{"formula": "van der Waals heterostructure of monolayer SnSe2 on polar monolayer Al2Se3 (α-In2Se3 structure)", "case": "1×1-on-1×1 interface, polar layer strained to the common lattice, its dipole toward SnSe2 relative to its dipole pointing away", "xc": "rev-vdW-DF2", "remark": "not checked against measurements; rough, as the gap is nearly or fully closed; sensitive to the choice of valence shells", "ΔE per unit area [meV Å⁻²]": 0.53}
{"formula": "BN/CuBiP2Se6 heterostructure (monolayer on polar monolayer)", "case": "√7 × √7 R19° on 1 × 1, polar layer strained to fit, switching from the away-from-BN to the toward-BN dipole state", "xc": "rev-vdW-DF2", "remark": "not checked against measurements; sensitive to the choice of valence shells", "ΔE per unit area [meV Å⁻²]": -0.69}